Computed values

Ni2SrP2 (space group I4/mmm) by DFT-LDA → calculated band gap 0.00 eV; vs experiment: Ni2SrP2 (phase not stated): band gap = 0 eV (a metal, no gap)
Ti3Y5Sb8 (space group R-3m) by PBEsol+DMFT → calculated band gap 0.00 eV
Al2Cr3NbC2 (space group P3m1), biaxially strained by -1% in the (0001) plane by HSE → calculated band gap 0.00 eV
C14H14Br2N2OZn (space group P-1) by DD-RSH-CAM → calculated band gap 4.39 eV